Calculated properties

the reaction 1/2 [RuCl2(CO)3]2(g) + 1/2 Si2H6(g) → Ru(s) + SiCl2(g) + 3 CO(g) + 3/2 H2(g) was studied in r2SCAN+rVV10//rev-vdW-DF2 (remark: this method missed its lab check, putting depositions too far uphill), where its electronic reaction energy equals 3.50 eV, its reaction free energy with each gas at 1 bar (200 °C) equals 0.16 eV, its reaction free energy with each gas at 1 bar (300 °C) equals -0.47 eV and its reaction free energy with each gas at 1 bar (400 °C) equals -1.09 eV.
Within PBE0-D3(BJ)//ωB97X-D3(BJ), gaseous NiCl2(NCMe)⁺ (doublet, cation of: (acetonitrile)dichloronickel) is found to have an electronic energy of the quartet relative to the doublet of 0.19 eV.
Within PBEsol + Boltzmann transport with a constant mean free path, IrIn2 (space group Fddd) (r2SCAN structure, axes a < b < c) (remark: not checked against measurements) is found to have a transverse orbital magnetoresistance Δρ/ρ (averaged over three axes, with field times mean free path at 100 T nm) of 3.6 %, a transverse orbital magnetoresistance Δρ/ρ (averaged over three axes, with field times mean free path at 1000 T nm) of 79 %, a longitudinal orbital magnetoresistance Δρ/ρ (averaged over three axes, with field times mean free path at 100 T nm) of 1.9 % and a longitudinal orbital magnetoresistance Δρ/ρ (averaged over three axes, with field times mean free path at 1000 T nm) of 32 %.
the gas-phase reaction GaH2(SH) → GaH2 + SH was studied in a collision-limit estimate on ωB97M(2)//PBE0-D3(BJ) (remark: not checked against measurements), where its log10 of an upper bound on the high-pressure rate constant in s⁻¹ (200 °C) equals -23.8, its log10 of an upper bound on the high-pressure rate constant in s⁻¹ (300 °C) equals -16.6 and its log10 of an upper bound on the high-pressure rate constant in s⁻¹ (400 °C) equals -11.6.
Within RPBE//rev-vdW-DF2, Si2H6* → SiH3SiH2* + H* on Mo(110) precovered with 4.5 N(CH3)2/nm² (supercell area of 1.12 nm²) (remark: the layer rearranges into a higher form than its reference, and a lower one may exist; an adsorbed state may be short-lived; the saddle is mainly another motion than the bond's breaking) is found to have a reverse activation barrier from the separately adsorbed products of 2.65 eV.
Within PBEsol ΔSCF on r2SCAN+rVV10 geometries, an O atom (bonded to C) of gaseous acetone (gas phase, single molecule) is found to have a core-level O 1s binding energy (from the vacuum level, calibrated to one measured line) of 537.88 eV and a core-level O 1s binding-energy shift (relative to O bonded to 2 H in gaseous H2O) of -2.02 eV.
Within unimolecular rate theory on ωB97M(2)//PBE0-D3(BJ), gaseous NiCp(NO) (10 Pa mixed with 100 Pa of N2) (remark: the same calculation in ωB97M-V missed its lab check on main-group rates) is found to have a log10 of an upper bound on the total one-step unimolecular decomposition rate in s⁻¹ (100 °C) of -27.9, a log10 of an upper bound on the total one-step unimolecular decomposition rate in s⁻¹ (200 °C) of -17.8, a log10 of an upper bound on the total one-step unimolecular decomposition rate in s⁻¹ (300 °C) of -11.3, a log10 of an upper bound on the total one-step unimolecular decomposition rate in s⁻¹ (400 °C) of -6.7 and a temperature at which an upper bound on the total one-step unimolecular decomposition rate reaches 0.01 s⁻¹ of 545 °C.
electron-impact dissociative attachment of HfI3 gas forming HfI2 and I⁻ was studied in ωB97M-V//ωB97X-D3(BJ) (remark: not checked against measurements; spin-contaminated), where its thermochemical threshold energy at 0 K equals 0.54 eV.